| Crystal | Case | Method | Remark | Result |
|---|---|---|---|---|
| the reaction CpH* → (Cp)* + H* on W(110) | - | RPBE//rev-vdW-DF2 | - | activation barrier from the adsorbed reactant 0.29 eV; energy of the transition state relative to the gas-phase reactant -0.95 eV |
| the reaction CNH* → CN* + H* on Si-terminated Mo5Si3(110) | - | optB88-vdW//rev-vdW-DF2 | the same calculation in rev-vdW-DF2 missed its lab check | activation barrier from the adsorbed reactant 0.76 eV |
| elementary step CH3C* + * → CH3* + C* on Ru(0001) | - | r2SCAN+rVV10//rev-vdW-DF2 | the same calculation in rev-vdW-DF2 missed its lab check; a stray imaginary mode, so a lower structure may lie near | activation barrier from the adsorbed reactant 1.44 eV |
| surface reaction cyclo[C(CH3)(SiH3)CHCHCHCH](ads) → MeCp(ads) + SiH3(ads) on PtSi(011) with Si termination (b < a < c setting) | - | RPBE//rev-vdW-DF2 | - | activation barrier from the adsorbed reactant 1.17 eV; energy of the transition state relative to the gas-phase reactant 0.73 eV |
| H transfer from adsorbed HCO to the Si/Ti-terminated C54-TiSi2(131) surface (unit cell with a < b < c) to give CO* and H* | - | optB88-vdW//rev-vdW-DF2 | the same calculation in rev-vdW-DF2 missed its lab check | activation barrier from the adsorbed reactant 0.69 eV |
| SiH2F* → SiHF* + H* step on the Si-terminated RhSi(011) slab (MnP prototype, axes b < a < c) | - | RPBE//rev-vdW-DF2 | the saddle is mainly another motion than the bond's breaking | activation barrier from the adsorbed reactant 0.17 eV |
| reaction Al(CH3CH(CH2)CH3)2(iPr-amd)* → Al(CH3CH(CH2)CH3)2* + iPr-amd* on Al-terminated θ-CuAl2(001) | iPr-amd: N,N'-diisopropylacetamidinate | rev-vdW-DF2 | this method missed its lab check | activation barrier from the adsorbed reactant 0.38 eV; energy of the transition state relative to the gas-phase reactant -0.74 eV |
| the reaction cyclo[CH(CH2CH3)CH2CH2CH2CH2CH2]* → cyclo[C(CH2CH3)CH2CH2CH2CH2CH2]* + H* on Mo(111) | - | r2SCAN+rVV10//rev-vdW-DF2 | the same calculation in rev-vdW-DF2 missed its lab check | activation barrier from the adsorbed reactant 0.56 eV; energy of the transition state relative to the gas-phase reactant -0.38 eV |
| TiI* dissociation to Ti* + I* at the N/Ti-terminated TiN(100) surface | - | rev-vdW-DF2 | this method missed its lab check; the top lies below the separated reactants or products | activation barrier from the adsorbed reactant 0.83 eV |
| the reaction CHNH* → CNH* + H* on N-terminated ε-TaN(10-11) | - | r2SCAN+rVV10//rev-vdW-DF2 | the same calculation in rev-vdW-DF2 missed its lab check | activation barrier from the adsorbed reactant 1.72 eV |
| the reaction CH3C(CH)OH* → CH3C(CH)O* + H* on Cu(111) | - | RPBE//rev-vdW-DF2 | - | activation barrier from the adsorbed reactant 0.94 eV |
| surface reaction SiH3Cl* → SiH2Cl* + H* on the Ni-terminated δ-Ni2Si(100) surface (axes b < a < c) | - | RPBE//rev-vdW-DF2 | it probably has a faster way to split | activation barrier from the adsorbed reactant 0.05 eV; energy of the transition state relative to the gas-phase reactant -1.02 eV |